First-principles data

tetragonal Ti4Fe (#87)
functional: PBEsol
DOS near EF (about ±0.2 eV): 1.298 states/eV per atom
Hill shear modulus: 53.87 GPa
E_VRH: 143.1 GPa
elastic modulus C11: 211.5 GPa
elastic modulus C12: 107.7 GPa
elastic modulus C13: 92.37 GPa

orthorhombic LiAlSi2O6 (#21), aluminum-site germanium, 1 in 4
functional: r2SCAN
calculated largest gap near EF: 3.458 eV
calculated energy separation between the highest filled and lowest empty states: 0.686 eV

orthorhombic Cd2HgS2Se (010) surface (#44), 8.4 Å film
functional: HSEsol
ionization potential (IP): 6.15 eV

Mn2As, slab model of the (110) surface, about 8 Å thick, with Cu for the outermost Mn
functional: optPBE-vdW
calculated energy band gap: 0.00 eV

triclinic U3H2O10 (#2), oxygen-site fluorine (site 5 of 5), 1 in 20
functional: LDA+U
remark: doubtful
calculated largest gap near EF: 2.419 eV

monoclinic SrCuNiF6 (#5), neutral copper interstitial, 27-atom cell, from the pure elements
functional: HSE06
remark: doubtful: it includes the strain energy of another functional's geometry
formation energy: 2.46 eV

monoclinic AgZnGaSe3 (010) surface (#8), 8.0 Å film
functional: HSE06
calculated lowest direct bandgap: 2.486 eV

orthorhombic Mg2PdO4 (#74), neutral vacant oxygen site (next to 3 Mg and 1 Pd), 56-atom cell
functional: r2SCAN
average outward relaxation of the first-neighbor shell around the defect: 0.083 Å
largest displacement of a host atom: 0.251 Å

tetragonal CaY3Ag4 (#123), neutral yttrium interstitial, 32-atom cell
functional: PBEsol
DOS near EF (about ±0.4 eV): 0.728 states/eV per atom

trigonal ScPdSi (#157), scandium-site yttrium, 1 in 9
functional: GAM
DOS near EF (about ±0.4 eV): 0.571 states/eV per atom

cubic Ba2FeTaO6 (#225), neutral antisite iron on the tantalum sublattice, 40-atom cell, from the pure elements
functional: r2SCAN
remark: not the ground state
formation energy: 7.44 eV

SrCa5Pt3Li3 (Cm)
functional: PET-OMat-S (machine-learned potential)
atomic volume: 28.5 A^3/atom

hexagonal Hf3O (#182)
functional: PBEsol
DOS near EF (about ±0.2 eV): 0.553 states/eV per atom

A15 Ta3Sn, tin-site beryllium, 25% Be
functional: PBEsol
remark: doubtful: the average over energy may be far from the value at the Fermi level itself, and can even change the other way
DOS near EF (about ±0.4 eV): 1.019 states/eV per atom

cubic Zr3Sn (#221), tin-site arsenic, 1 in 8
functional: r2SCAN
length of lattice vector a: 4.449 Å
⟨dNN⟩ (dopant site, 12-fold coordination): 3.056 Å
volumetric strain based on volume per atom: -1.305 %

monoclinic CdAl4Sb2As2Se (#6)
functional: B1WC
strong-absorption onset (α = 10 μm⁻¹): 2.865 eV
reflectance R at λ = 589 nm: 29.86 %
index of refraction n for 589 nm light: 3.407
imaginary part of the refractive index at 589 nm: 0.091
index of refraction n for 193 nm light: 1.414
imaginary part of the refractive index at 193 nm: 2.666

tetragonal ordered Zr0.75Ti0.25N (100) surface (#139), 4.5 Å film
functional: r2SCAN
mean nearest-neighbour distance: 2.170 Å
slab thickness between the outermost nuclei: 2.447 Å
minimum distance between any two atoms: 2.115 Å

monoclinic Pt3TaTeSe7 (#6)
functional: PET-MAD-S 1.6 (machine-learned potential)
remark: doubtful: it includes the strain energy of another functional's geometry
ΔHf: -0.54 eV per atom

triclinic HfTa4Nb2C7 (#2), neutral vacant niobium site, 28-atom cell, from the pure elements
functional: r2SCAN
formation energy: 4.39 eV

tetragonal MoCr4 (101) surface (#87), 10.6 Å film
functional: PBEsol
surface formation energy: 3.62 J/m^2

trigonal RbLiPbCl6 (#149)
functional: r2SCAN
length of lattice vector a: 6.613 Å
c: 7.339 Å

Ni3Pt5Si8Ge8 (I4/mmm)
functional: MACE-MPA-0 (machine-learned potential)
atomic volume: 16.6 A^3/atom

tetragonal FeRh2Co (100) surface (#119), 3.6 Å film
functional: HSE06
DOS near EF (about ±0.2 eV): 0.472 states/eV per atom
spin polarisation near the Fermi level: -42.40 %
max. atomic spin moment ms: 3.504 Bohr magnetons

orthorhombic In2MnTeO8 (#65), indium-site thallium, 25% Tl
functional: PBEsol
total magnetic moment per cell: 6 Bohr magnetons
max. atomic spin moment ms: 2.506 Bohr magnetons

monoclinic Ti8AlSb2 (100) surface (#12), 13.3 Å film
functional: PBEsol
mean nearest-neighbour distance: 2.725 Å
slab thickness between the outermost nuclei: 12.31 Å
minimum distance between any two atoms: 2.670 Å

tetragonal Ag2ZnAsS4 (#82), arsenic-site silicon, 1 in 4
functional: PBEsol
DOS near EF (about ±0.4 eV): 0.235 states/eV per atom

MgCd3Zn2O6 (Pm), La substituting for Mg, 1 in 4
functional: r2SCAN
substitution energy: -2.05 eV

rhombohedral ScPt2Zn2Ga2 (0001) surface (#166), 6.9 Å film
functional: PBEsol
remark: doubtful
WF: 4.11 eV

BaNiGa2 (Cmcm)
functional: HSE12
DOS near EF (about ±0.4 eV): 0.393 states/eV per atom

monoclinic PbHf2ZrO7 (#11)
functional: r2SCAN
ΔHf: -3.37 eV per atom

monoclinic Ni3Sb2As2 (#14), nickel-site cobalt (8-fold site), 1 in 12
functional: r2SCAN
length of lattice vector a: 6.137 Å
b lattice parameter: 6.405 Å
c: 6.329 Å
⟨dNN⟩ (dopant site, 8-fold coordination): 2.512 Å
volumetric strain based on volume per atom: -0.172 %

cubic PtSe2 (#205)
functional: LDA
DOS near EF (about ±0.4 eV): 0.593 states/eV per atom